Formula & Case & Theory & Remark & Fermi level, counted upwards from the conduction band minimum, at which the ion takes two electrons and parts into a neutral O vacancy and a distant ion (charge +1) [eV] \\
\hline
F_O defect in a-Ga-Zn-O (Ga/Zn = 2/1) & O site originally coordinated by three Ga atoms at 1.85, 1.90 and 1.90 Å & DD-PBE0 & a learned potential made the glass; not checked against measurements; one site in one model & -0.62 \\
F on O's site in amorphous In-Ga-Zn oxide (In:Ga:Zn = 4:1:1) & mean over sites & r2SCAN & a learned potential made the glass; not checked against measurements; the sites that gave a value needn't be typical; some of the neutral vacancies are shallow in r2SCAN, and may ionise in a larger cell & 1.01 \\
F_O defect in a-Ga-Zn-O (Ga/Zn = 1/1) & O site, first coordination shell in the undefected structure: 2 Ga (1.85, 1.89 Å) + 1 Zn (1.97 Å) & HSE06 (relaxed in HSE06) & a learned potential made the glass; not checked against measurements; one site in one model; a lower form exists & 0.16 \\
F occupying the oxygen site in amorphous 1:4:1 In-Ga-Zn oxide & site: O, original first shell: 3 Ga at 1.85/1.90/2.13 Å + 1 Zn at 2.20 Å & r2SCAN & a learned potential made the glass; not checked against measurements; one site in one model & 0.66 \\
O-site F dopant in low-density a-InGaZnO4 (4.75 g/cc) & O site, first coordination shell in the undefected structure: 2 Ga (1.86, 1.89 Å) + 1 In (2.23 Å) & r2SCAN & a learned potential made the glass; not checked against measurements; one site in one model & 0.68 \\
F occupying the oxygen site in amorphous 5:1:6 In-Ga-Zn oxide & O site coordinated by two In (2.03, 2.09 Å) and two Zn (2.05, 2.44 Å) in the pristine host & HSE06 & a learned potential made the glass; not checked against measurements; one site in one model & 0.36 \\
F_O defect in a-In-Ga-O (In/Ga = 1/5) & O site originally coordinated by three Ga atoms at 1.83, 1.95 and 1.95 Å & HSE06 (relaxed in HSE06) & a learned potential made the glass; not checked against measurements; one site in one model & 0.74 \\
F occupying the oxygen site in amorphous 1:3:6 In-Ga-Zn oxide & O site, first coordination shell in the undefected structure: 2 Ga (1.82, 1.83 Å) + 1 Zn (1.98 Å) & r2SCAN & a learned potential made the glass; not checked against measurements; one site in one model & 0.18 \\
F occupying the oxygen site in amorphous 2:1:1 In-Ga-Zn oxide & O site, first coordination shell in the undefected structure: 2 Ga (1.86, 1.90 Å) + 1 In (2.05 Å) & r2SCAN & a learned potential made the glass; not checked against measurements; one site in one model; includes a lasting rearrangement of the glass & 0.59 \\
Cl_O defect in a-In-Zn-O (In/Zn = 1/2) & on a fourfold-coordinated O site with Zn (2.02, 2.04 Å) and In (2.09, 2.16 Å) neighbors in the defect-free host & r2SCAN & a learned potential made the glass; not checked against measurements; one site in one model & 0.59 \\